Zr8C5N3 in R-3m, S substituting for C (site 2 of 3), 1 in 10 | GGA-PBEsol | DOS near EF (about ±0.4 eV): 0.264 states/eV per atom
Mo5Al in C2/m | optB88-vdW | DOS near EF (about ±0.4 eV): 0.643 states/eV per atom
TaZr3Y3N8 in #166, neutral native tantalum interstitial (Ta_i), cell size N_atoms = 60 | GGA-PBEsol | DOS near EF (about ±0.4 eV): 0.205 states/eV per atom
Ba2Ag4InSn3 in C222, Ge substituting for Sn (5-fold site), 1 in 9 | GGA-PBEsol | DOS near EF (about ±0.4 eV): 0.498 states/eV per atom
AlTi3C in #166, palladium-for-aluminum substitution (Pd_Al), 1 of 7 replaced | r²SCAN | DOS near EF (about ±0.4 eV): 0.622 states/eV per atom
In8RhLa2 in #65, tin-for-indium substitution (Sn_In) (site 1 of 3), 1 of 24 replaced | GGA-PBEsol | DOS near EF (about ±0.4 eV): 0.404 states/eV per atom
NiRu2Mo in #123, neutral vacancy on the nickel sublattice (V_Ni), cell size N_atoms = 32 | GGA-PBEsol | DOS near EF (about ±0.4 eV): 0.900 states/eV per atom
Cr23C6 in #225, gallium-for-chromium substitution (Ga_Cr) (4-fold site), 1 of 23 replaced | r2SCAN+rVV10 | DOS near EF (about ±0.4 eV): 0.821 states/eV per atom
Nb6Ta in #139, neutral tantalum on the niobium site (Ta_Nb) (site 2 of 3), cell size N_atoms = 35 | OFR2 | DOS near EF (about ±0.4 eV): 1.429 states/eV per atom
ordered Zr0.5Ti0.5PdSi2 in #6, germanium-for-silicon substitution (Ge_Si) (site 4 of 4), Ge doping level: 12.5% | r²SCAN | DOS near EF (about ±0.4 eV): 0.411 states/eV per atom
Mo13Nb3 in #221, neutral vacancy on the molybdenum sublattice (V_Mo) (site 4 of 4), cell size N_atoms = 32 | r2SCAN+D3(BJ) (remark: doubtful) | DOS near EF (about ±0.4 eV): 0.590 states/eV per atom
NiPdCo2 in #119, neutral vacancy on the cobalt sublattice (V_Co) (site 2 of 2), cell size N_atoms = 32 | r2SCAN+rVV10 | DOS near EF (about ±0.4 eV): 0.851 states/eV per atom | spin polarization around the Fermi energy: -69.54 % | net magnetic moment of the simulation cell (spin only): 37.77 μB | highest spin moment of any atom: 2.138 μB